We ran EAM (force field) on PtAg₃Cu₄ (space group R3m) (remark: without LO-TO splitting) and found that its highest Γ-point phonon frequency is 257 cm⁻¹. We ran PET-OMat-S (machine-learned potential) on WSBr (space group F-43m) (remark: without LO-TO splitting) and found that its highest Γ-point phonon frequency is 430 cm⁻¹. When IrCo₂ (space group P-3m1) is calculated with MACE-MPA-0 (machine-learned potential) (remark: without LO-TO splitting), the highest Γ-point phonon frequency is 236 cm⁻¹. We ran MACE-MPA-0 (machine-learned potential) on PdPtS₂ (space group P2/m) (remark: without LO-TO splitting) and found that its highest Γ-point phonon frequency is 393 cm⁻¹. When In₂PBr (space group Pmn2₁) is calculated with PBEsol+D3(BJ) (remark: without LO-TO splitting), the highest Γ-point phonon frequency is 321 cm⁻¹. We ran PET-OMat-S+D3(BJ) (machine-learned potential) on MgPb3I8 (space group P2/m) (remark: without LO-TO splitting) and found that its highest Γ-point phonon frequency is 216 cm⁻¹. When YScInN₃ (space group Imm2) is calculated with MACE-MPA-0+D3(BJ) (machine-learned potential) (remark: without LO-TO splitting), the highest Γ-point phonon frequency is 527 cm⁻¹. When ordered Mg₀.₈Cd₀.₂S (space group R3m) is calculated with PBE (remark: without LO-TO splitting), the highest Γ-point phonon frequency is 395 cm⁻¹. When CoNiGeSi (space group Pmm2) is calculated with PET-OMat-S (machine-learned potential) (remark: doubtful: it relaxed to a cell whose proportions differ from the given one's by over 8%; without LO-TO splitting), the highest Γ-point phonon frequency is 356 cm⁻¹. We ran PET-OMAD-S (machine-learned potential) on SrMgCuSb₂ (space group P3m1) (remark: without LO-TO splitting) and found that its highest Γ-point phonon frequency is 273 cm⁻¹. We ran PBEsol on Hf₂TiC₃ (space group Cmmm) (remark: without LO-TO splitting) and found that its highest Γ-point phonon frequency is 674 cm⁻¹. We ran Stillinger-Weber (force field) on Cd₂Hg₂ZnS₅ (space group Imm2) (remark: without LO-TO splitting) and found that its highest Γ-point phonon frequency is 437 cm⁻¹. When ordered W₀.₅Mo₀.₅N (space group P3m1) is calculated with PBEsol (remark: without LO-TO splitting), the highest Γ-point phonon frequency is 740 cm⁻¹. When GaAl₄P₄As (space group R3m) is calculated with PET-MAD-S 1.6+D3(BJ) (machine-learned potential) (remark: without LO-TO splitting), the highest Γ-point phonon frequency is 484 cm⁻¹. We ran PET-OMat-S (machine-learned potential) on ordered TiGa₀.₅Al₀.₅ (space group Pmmm) (remark: without LO-TO splitting) and found that its highest Γ-point phonon frequency is 305 cm⁻¹. When Hg₂Zn₃S₄Se (space group Imm2) is calculated with PET-OMAD-S (machine-learned potential) (remark: without LO-TO splitting), the highest Γ-point phonon frequency is 302 cm⁻¹. When MoPBr (space group P6₃mc) is calculated with PBE+D3(BJ) (remark: without LO-TO splitting), the highest Γ-point phonon frequency is 406 cm⁻¹. We ran PBEsol on InGa₂Al₂As₅ (space group R3m) (remark: without LO-TO splitting) and found that its highest Γ-point phonon frequency is 369 cm⁻¹. When YbTlSSe (space group R3m) is calculated with PET-OMat-S (machine-learned potential) (remark: doubtful: it relaxed to a cell whose proportions differ from the given one's by over 8%; without LO-TO splitting), the highest Γ-point phonon frequency is 224 cm⁻¹. When Sn₃ZnO₄ (space group Pmm2) is calculated with PBE+D3(BJ) (remark: without LO-TO splitting), the highest Γ-point phonon frequency is 536 cm⁻¹. We ran revPBE on CoCu2 (space group P-3m1) (remark: without LO-TO splitting) and found that its highest Γ-point phonon frequency is 222 cm⁻¹. When IrPtSi₂ (space group P2₁/m) is calculated with MACE-MPA-0 (machine-learned potential) (remark: without LO-TO splitting), the highest Γ-point phonon frequency is 409 cm⁻¹. When ordered CoGe₀.₄Si₀.₆ (space group P4/mmm) is calculated with MACE-MPA-0 (machine-learned potential) (remark: without LO-TO splitting), the highest Γ-point phonon frequency is 398 cm⁻¹. When Co₂Cu (space group P-3m1) is calculated with MACE-MPA-0 (machine-learned potential) (remark: without LO-TO splitting), the highest Γ-point phonon frequency is 246 cm⁻¹. When Y₂Ni₂SiTe (space group R3m) is calculated with LDA (remark: without LO-TO splitting), the highest Γ-point phonon frequency is 283 cm⁻¹. We ran MEAM (force field) on Co₅Ni (space group P2/m) (remark: without LO-TO splitting) and found that its highest Γ-point phonon frequency is 291 cm⁻¹. We ran PBE on TiPdSi₂ (space group P2₁/m) (remark: without LO-TO splitting) and found that its highest Γ-point phonon frequency is 437 cm⁻¹. When RhCuAl₄ (space group I422) is calculated with PBE (remark: without LO-TO splitting), the highest Γ-point phonon frequency is 339 cm⁻¹. When MgCd₂SeTe₂ (space group P3m1) is calculated with PET-MAD-S 1.6 (machine-learned potential) (remark: without LO-TO splitting), the highest Γ-point phonon frequency is 268 cm⁻¹. When Pt₂Bi₃Sb (space group R-3) is calculated with PET-MAD-S 1.6 (machine-learned potential) (remark: without LO-TO splitting), the highest Γ-point phonon frequency is 170 cm⁻¹. We ran PBEsol on TiMoAlC (space group P-3m1) (remark: without LO-TO splitting) and found that its highest Γ-point phonon frequency is 665 cm⁻¹. When TiSn₃S₇Se (space group Cm) is calculated with PET-OMat-S+D3(BJ) (machine-learned potential) (remark: without LO-TO splitting), the highest Γ-point phonon frequency is 340 cm⁻¹.